| Compound | Symmetry | Case | Functional | Result |
|---|---|---|---|---|
| MgAg₂In | Fm3̄m | - | PET-OMat-S (machine-learned potential) | G_VRH 15.74 GPa; VRH Young's modulus 43.89 GPa; stiffness matrix element C11 72.58 GPa; stiffness matrix element C12 67.59 GPa; stiffness matrix element C44 41.28 GPa; ν_VRH 0.394 |
| SrCu2S2 | I4/mmm | on the lattice of BaCu2S2 | AM05 | G_VRH 21.22 GPa; VRH Young's modulus 56.56 GPa; stiffness matrix element C11 121.1 GPa; stiffness matrix element C12 10.19 GPa; stiffness matrix element C13 33.98 GPa |
| ordered In₀.₂₅Sc₀.₂₅Al₀.₅N | P3m1 | - | PET-MAD-S 1.6 (machine-learned potential) | G_VRH 71.32 GPa; VRH Young's modulus 187.4 GPa; stiffness matrix element C11 278.5 GPa; stiffness matrix element C12 114.0 GPa; stiffness matrix element C13 110.4 GPa; stiffness matrix element C33 284.4 GPa |
| In₆AlP₄As₃ | R3m | - | PET-OMat-S (machine-learned potential) | G_VRH 29.98 GPa; VRH Young's modulus 76.32 GPa; stiffness matrix element C11 100.9 GPa; stiffness matrix element C12 35.95 GPa; stiffness matrix element C13 29.41 GPa; stiffness matrix element C33 112.1 GPa |
| CaMgV2P4 | P4/mmm | - | MACE-MPA-0 (machine-learned potential) | G_VRH 42.79 GPa; VRH Young's modulus 106.7 GPa; stiffness matrix element C11 178.8 GPa; stiffness matrix element C12 12.37 GPa; stiffness matrix element C13 12.01 GPa; stiffness matrix element C33 202.8 GPa |
| Lu₂ZnS₄ | Fd3̄m | lattice parameters set to Lu₂CdS₄ values | MACE-MPA-0 (machine-learned potential) | G_VRH 28.92 GPa; VRH Young's modulus 71.96 GPa; stiffness matrix element C11 79.80 GPa; stiffness matrix element C12 30.40 GPa; stiffness matrix element C44 32.13 GPa; ν_VRH 0.244 |
| ordered AlAs₀.₂₅Sb₀.₅P₀.₂₅ | Pm | - | PET-OMat-S (machine-learned potential) | G_VRH 32.12 GPa; VRH Young's modulus 81.29 GPa; ν_VRH 0.266; HV (empirical estimate) 4.850 GPa; longitudinal acoustic velocity (polycrystalline average) 5.253 km/s; aggregate shear-wave velocity VS 2.968 km/s |
| Cd3GaN | Pm-3m | - | PET-OMAD-S (machine-learned potential) | G_VRH 14.96 GPa; VRH Young's modulus 42.03 GPa; stiffness matrix element C11 104.0 GPa; stiffness matrix element C12 58.21 GPa; stiffness matrix element C44 11.18 GPa; ν_VRH 0.405 |
| Be2Zn3SeTe4 | Imm2 | - | PET-MAD-S 1.6 (machine-learned potential) | G_VRH 31.41 GPa; VRH Young's modulus 78.61 GPa |
| InTe (indium(II) telluride) | P6̄m2 | - | PBE+D3(BJ) | G_VRH 13.50 GPa; VRH Young's modulus 33.99 GPa; stiffness matrix element C11 50.37 GPa; stiffness matrix element C12 17.96 GPa; stiffness matrix element C13 12.10 GPa |
| Zn₃SeTe₂ | Cmc2₁ | - | Stillinger-Weber (force field) | G_VRH 27.72 GPa; VRH Young's modulus 73.11 GPa |
| cubic SrSnO3 | Pm-3m | - | PET-MAD-S 1.6 (machine-learned potential) | G_VRH 102.0 GPa; VRH Young's modulus 252.4 GPa; stiffness matrix element C11 322.2 GPa; stiffness matrix element C12 79.60 GPa; stiffness matrix element C44 90.76 GPa |